Computed values

H interstitial near where pseudomorphic In0.5Ga0.5As meets the (001) face of InP, 8.9 Å into the In0.5Ga0.5As layer from interface 1, coordination 1 As (q = +1) and 1 Ga (q = -1)
functional: HSE06 hybrid DFT
remark: one site in one model; a metastable level; this method missed its lab check
E(0/-1) − EV, with EV of In0.5Ga0.5As: 0.42 eV
Ec − E(0/-1), In0.5Ga0.5As: 0.09 eV
E(0/-1) − EV, with EV of InP: 0.88 eV
Ec − E(0/-1), InP: 0.44 eV

V_As near the interface of Al2O3 with cation-terminated In0.5Ga0.5As(001), 2.0 Å into the In0.5Ga0.5As from interface 1, the upper cation-terminated (001) face of In0.5Ga0.5As against Al2O3, site bonded to 2 Ga + 2 In
functional: HSE06 hybrid DFT
remark: one site in one model; one charge is only metastable; includes a wider rearrangement of the stack; this method missed its lab check
E(+1/-1) − EV, with EV of In0.5Ga0.5As: 0.63 eV
Ec − E(+1/-1), In0.5Ga0.5As: -0.11 eV
ε(+1/-1) − E_VBM, a-Al2O3: 3.00 eV
(+1/-1) charge transition level below the CBM of amorphous Al2O3: 2.43 eV
E(0/-1) − EV, with EV of In0.5Ga0.5As: 0.55 eV
Ec − E(0/-1), In0.5Ga0.5As: -0.03 eV

V_As near the In0.5Al0.5As/In0.5Ga0.5As(001) interface, with the In0.5Al0.5As pseudomorphic, 0.7 Å into the In0.5Ga0.5As from interface 1, at a site bonded to 1 Al + 1 Ga + 2 In
functional: r2SCAN meta-GGA
remark: one site in one model; one charge is only metastable; the same calculation in HSE06 missed its lab check
E(+3/+1) − EV, with EV of In0.5Ga0.5As: -0.53 eV
E(+1/0) − EV, with EV of In0.5Ga0.5As: 0.51 eV
E(+1/-1) − EV, with EV of In0.5Ga0.5As: 0.50 eV
E(0/-1) − EV, with EV of In0.5Ga0.5As: 0.48 eV
E(-1/-2) − EV, with EV of In0.5Ga0.5As: 0.91 eV